{"formula": "MnVSi2", "sg": "No. 4", "xc": "r²SCAN", "remark": "doubtful: it includes the strain energy of another functional's geometry", "enthalpy of formation [eV per atom]": -0.3}
{"formula": "InGa4Sb5", "sg": "Cm", "xc": "LDA", "enthalpy of formation [eV per atom]": -0.1}
{"formula": "ordered Ba0.75Ca0.25MnF4", "sg": "No. 8", "xc": "PBE+U", "enthalpy of formation [eV per atom]": -3.6}
{"formula": "Sn3Ge5", "sg": "Pm", "xc": "rev-vdW-DF2", "remark": "doubtful: it includes the strain energy of another functional's geometry", "enthalpy of formation [eV per atom]": 0.1}
{"formula": "Ti2Fe4GeC", "sg": "No. 166", "xc": "PBEsol", "enthalpy of formation [eV per atom]": -0.1}
{"formula": "CdHgAsF", "sg": "No. 187", "xc": "LDA", "remark": "doubtful: it includes the strain energy of another functional's geometry", "enthalpy of formation [eV per atom]": -0.7}
{"formula": "Y2HfNb", "sg": "No. 25", "xc": "PBEsol", "enthalpy of formation [eV per atom]": 0.3}
{"formula": "Sr2CoSbO6", "sg": "No. 12", "xc": "PBE+U", "enthalpy of formation [eV per atom]": -2.4}
{"formula": "PbGeSe4", "sg": "Cmmm", "xc": "r²SCAN", "remark": "doubtful: it includes the strain energy of another functional's geometry", "enthalpy of formation [eV per atom]": 0.1}
{"formula": "HfMoO4", "sg": "No. 14", "xc": "PBEsol", "enthalpy of formation [eV per atom]": -2.7}
{"formula": "CsTlTiBr6", "sg": "No. 156", "xc": "PET-MAD-S 1.6 (machine-learned potential)", "enthalpy of formation [eV per atom]": -1.6}
{"formula": "ScZn2Te3Cl", "sg": "No. 187", "xc": "PBEsol", "enthalpy of formation [eV per atom]": -0.6}
{"formula": "PbZrO3", "sg": "No. 38", "xc": "MACE-MPA-0 (machine-learned potential)", "enthalpy of formation [eV per atom]": -2.6}
{"formula": "K4PI", "sg": "No. 166", "xc": "PBEsol", "enthalpy of formation [eV per atom]": -0.7}
{"formula": "BaCa2F6", "sg": "No. 164", "case": "ordered, space group P3m1, 33% unlike pairs", "xc": "PBE", "remark": "doubtful: it includes the strain energy of another functional's geometry", "enthalpy of formation [eV per atom]": -3.8}
{"formula": "NaHZr2O5", "sg": "Cm", "xc": "r²SCAN", "remark": "doubtful: it includes the strain energy of another functional's geometry", "enthalpy of formation [eV per atom]": -2.8}
{"formula": "GeYInSe4", "sg": "No. 119", "xc": "MACE-MPA-0 (machine-learned potential)", "enthalpy of formation [eV per atom]": -0.8}
{"formula": "Ga2AlPAs2", "sg": "No. 156", "xc": "PBE", "enthalpy of formation [eV per atom]": -0.4}
{"formula": "Ge2BiSc3Te8", "sg": "Pm", "xc": "revTPSS", "remark": "doubtful: it includes the strain energy of another functional's geometry", "enthalpy of formation [eV per atom]": -0.5}
{"formula": "Ni7Al2Pb2", "sg": "P-6m2", "xc": "AM05", "enthalpy of formation [eV per atom]": 0.0}
{"formula": "SnTiO2Se", "sg": "No. 25", "xc": "PBEsol", "enthalpy of formation [eV per atom]": -1.7}
{"formula": "InAg7O4", "sg": "R-3m", "xc": "PBEsol", "enthalpy of formation [eV per atom]": -0.1}
{"formula": "V4Tl3O8", "sg": "No. 59", "xc": "PBE+U", "enthalpy of formation [eV per atom]": -2.0}
{"formula": "CdHg5Te6", "sg": "No. 6", "xc": "PBE", "enthalpy of formation [eV per atom]": -0.2}
{"formula": "ordered FeS0.5Se0.5", "sg": "No. 21", "xc": "PET-OMat-S (machine-learned potential)", "enthalpy of formation [eV per atom]": -0.2}
{"formula": "BaAl2HfO6", "sg": "No. 11", "xc": "PBE", "remark": "doubtful: it includes the strain energy of another functional's geometry", "enthalpy of formation [eV per atom]": -2.8}
{"formula": "Au2In3Ag", "sg": "No. 160", "xc": "PET-OMAD-S (machine-learned potential)", "enthalpy of formation [eV per atom]": -0.2}
{"formula": "YAlO3", "sg": "No. 155", "xc": "r²SCAN", "remark": "doubtful: it includes the strain energy of another functional's geometry", "enthalpy of formation [eV per atom]": -3.4, "observed": "YAlO3 (perovskite, Pnma): formation enthalpy -1813.4 kJ/mol (298 K)"}
{"formula": "InI", "sg": "No. 194", "xc": "SCAN", "enthalpy of formation [eV per atom]": -0.5, "observed": "InI (Cmcm): formation enthalpy -116 kJ/mol, or -0.601 eV/atom (298 K)"}
{"formula": "ordered AlSe0.75S0.25", "sg": "No. 6", "xc": "PBE+D3(BJ)", "enthalpy of formation [eV per atom]": -0.7}
{"formula": "Bi4SSe5", "case": "sheet", "xc": "PET-OMat-S (machine-learned potential)", "enthalpy of formation [eV per atom]": -0.4}
{"formula": "Mg3H4O5", "sg": "No. 164", "xc": "r²SCAN+D4", "enthalpy of formation [eV per atom]": -2.1}